Computed values

| Formula | Space group | System | Functional | Remark | Result |
|---|---|---|---|---|---|
| indium gallium zinc oxide InGaZnO$_{4}$ | P2/m, #10 | Ga-site Co, with its cations ordered, net spin 3 μB at charge +1 and 4 μB at charge 0 | HSE06 | the spin is unsure; from an extrapolated curve; such barriers missed their lab check, and real ones can be far lower | Marcus-theory energy barrier to electron capture, initial charge +1 0.75 eV; height of the crossing point above the initial-state minimum in the configuration coordinate diagram, hole capture at q = 0 0.05 eV; Marcus barrier for valence-band hole capture by the 0 charge state 0.06 eV |
| amorphous SiO2 with 4.1 OH per nm² | - | reaction O-[C3H9Si]* + Zr(NMe2)4 → O-Zr(NMe2)3* + [C3H9Si]NMe2 (Zr(NMe2)4 = tetrakis(dimethylamido)zirconium) at a full inhibitor layer of (dimethylamino)trimethylsilane (bound by SiMe3(NMe2) + H* → SiC3H9* + C2H7N; 2.8 per nm²), less one molecule per cell,, 1.45 nm² cell, gas at 10 Pa | transition-state theory on r2SCAN+rVV10 | not checked against measurements; one patch of a glass that a learned potential made; the slab has a lower form; with estimated vibrations | lg(A/s⁻¹) for the forward reaction of the adsorbed reactant, T = 250 °C 9.9; base-10 logarithm of the unimolecular rate constant from the adsorbed state in s⁻¹ at 250 °C -11.4 |